{"formula": "amorphous InGaZnO4 (cooled at 3 K/ps)", "case": "O atom (bonded to 2 In and 1 Ga; 2.60 Å from the defect) at an O vacancy holding two H (charge 0; as two H on metals; the missing O was bonded to 3 In and 1 Zn; nearest metals Zn at 1.9 Å, In at 2.2 Å, In at 2.2 Å, In at 2.3 Å and Ga at 3.1 Å)", "xc": "r2SCAN meta-GGA", "remark": "not checked against measurements; a learned potential made the glass; with the core hole its sign may differ", "initial-state ΔBE(O 1s) vs. the O mean in the defect-free film [eV]": -0.04, "initial-state contribution to the O 1s binding energy shift, referenced to the same atom with no defect present [eV]": 0.41}